r2SCAN+U gives Fe2WO6 [Pbcn] (remark: without LO-TO splitting) a highest phonon wavenumber at q = 0 (without LO–TO splitting) of 848 cm⁻¹.
DFT (r2SCAN) gives kesterite Cu2GeSe4Zn (temperature: 300) a lattice thermal conductivity along the most conductive direction at 300 K (BTE, r2SCAN) of 6.41 W/m-K, a direction-averaged phonon thermal conductivity of the isotopically pure crystal at 300 K from the Boltzmann transport equation with r2SCAN of 6.46 W/m-K, a four-phonon scattering rate of heat-carrying phonons normalized to their total rate at 300 K (Boltzmann equation, r2SCAN functional) of 12.7 %, a r2SCAN BTE mean free path Λ50 at 50% thermal conductivity accumulation at 300 K of 176.0 nm, a lattice contribution to the thermal conductivity along a at 300 K (Boltzmann transport, r2SCAN functional) of 6.41 W/m-K and a BTE-calculated b-direction phonon thermal conductivity κph at 300 K in r2SCAN of 6.41 W/m-K. Experiment gives Cu2GeSe4Zn (phase not stated) a thermal conductivity of 3.21 W/(m K) (300 K).
DFT (r2SCAN) predicts that a (100) slab of CuAu-I ordered As2GaIn has a γ_surf of 0.6 J m-2.
r2SCAN+rVV10 predicts that the (10-12) surface of hcp Tm [P63/mmc] has a workfunction of 3.1 eV. In the lab, Tm (hcp, P63/mmc) shows a work function of 3.12 eV (thermionic).
HSE06+D3 gives CaGe2O3 [Pnma] a calculated lowest direct bandgap of 3.08 eV, a calculated band gap with SOC of 2.93 eV, a crystallographic density Dx of 4.17 g/cm³ and a decomposition energy ΔEd (compound minus competing phases) of 233 meV per atom.
DFT (r2SCAN) gives CuHfIr [Pnma] a net magnetic moment μ of 0.0 μB per atom.
DFT (r2SCAN) predicts that a (10-11) slab of wurtsalt N2ZnZr (remark: may be polar) has a γ_surf of 1.6 J m-2.
r2SCANh gives Sn(PO4)(OH) [P-1] (remark: without LO-TO splitting) a highest phonon wavenumber at q = 0 (without LO–TO splitting) of 3535 cm⁻¹.
linear response in r2SCAN gives B1 AsY an electron-phonon coupling constant of 0.09.
DFT (r2SCAN) gives Mg2OSe [Pmmn] a modulus of rigidity of 55 GPa and a modulus of elasticity of 138 GPa.
DFT (r2SCAN) predicts that STe3Y3 [I4_132] has a crystallographic density Dx of 5.40 g/cm³, a decomposition energy ΔEd (compound minus competing phases) of 59 meV per atom, an E_coh per atom of 4.97 eV atom⁻¹ and a density of states at the Fermi level of 0.40 per eV per atom.
DFT (r2SCAN) gives a (010) slab of Ba2O6SrW [C2/m] a γ_surf of 0.9 J m-2.